First-principles data

We ran r²SCAN on Ti2WNi (space group Fm-3m) (+1.5% uniaxial strain along [001], other dimensions held) and found that its average nearest-neighbor distance is 2.675 angstrom, its shortest Ti nearest-neighbour distance is 2.675 angstrom and its largest Ti–ligand distance in the first coordination shell is 2.675 angstrom.

We ran r²SCAN on cubic NbRu2Al (space group Fm-3m) (+1.6% uniaxial strain along [001], other dimensions held) and found that its average nearest-neighbor distance is 2.679 angstrom, its shortest Ru nearest-neighbour distance is 2.679 angstrom and its largest Ru–ligand distance in the first coordination shell is 2.679 angstrom.